{"formula": "triclinic CuH4CoO4", "sg": "P-1, No. 2", "case": "+0.8% [100] uniaxial strain", "xc": "rVV10", "highest spin moment of any atom [μ_B]": 2.544, "strain energy E_s [meV atom⁻¹]": 0.105, "uniaxial stress σ (positive in tension) [GPa]": 0.529}
{"formula": "rhombohedral GeMnO3", "sg": "R-3, No. 148", "xc": "LDA+U", "highest spin moment of any atom [μ_B]": 3.019, "experimental value": "GeMnO3 (orthopyroxene (enstatite type), Pbca): ordered moment = 4.04 μB (for Mn, 4.2 K, second Mn sublattice, neutron diffraction)"}
{"formula": "trigonal CsFeW2O8", "sg": "P-3c1, No. 165", "xc": "DFT (r2SCAN)", "highest spin moment of any atom [μ_B]": 4.200}
{"formula": "orthorhombic MgCoGeO4", "sg": "Imma, No. 74", "case": "(010) in-plane biaxial strain of +1%, no out-of-plane cell relaxation", "xc": "DFT (PBEsol)", "highest spin moment of any atom [μ_B]": 2.322, "strain energy E_s [meV atom⁻¹]": 2.470, "average of the two in-plane principal stresses (tension taken as positive) [GPa]": 3.816}
{"formula": "trigonal EuSiN2", "sg": "P3m1, No. 156", "xc": "PBEsol+U", "highest spin moment of any atom [μ_B]": 6.790}
{"formula": "cubic Bi2RuAlO6", "sg": "Fm-3m, No. 225", "xc": "DFT (r2SCAN)", "remark": "doubtful", "highest spin moment of any atom [μ_B]": 0.858}
{"formula": "rhombohedral Ca2Mg2MnO5", "sg": "R-3m, No. 166", "xc": "PBE+U", "highest spin moment of any atom [μ_B]": 4.590}
{"formula": "BaSrCo4O8", "sg": "Imm2", "xc": "PBE+U", "highest spin moment of any atom [μ_B]": 2.830}
{"formula": "tetragonal Ca3Co4Cd8", "sg": "I4/mmm, No. 139", "xc": "DFT (PBE)", "highest spin moment of any atom [μ_B]": 1.260}
{"formula": "hexagonal Ti2Co12P7", "sg": "P-6, No. 174", "xc": "DFT (PBE)", "highest spin moment of any atom [μ_B]": 0.790}
{"formula": "FeAl2F9", "sg": "P-3m1", "xc": "DFT (r2SCAN)", "highest spin moment of any atom [μ_B]": 4.340}
{"formula": "HfMoO4", "sg": "P4/mmm", "xc": "DFT (PBEsol)", "remark": "not the ground state", "highest spin moment of any atom [μ_B]": 1.731}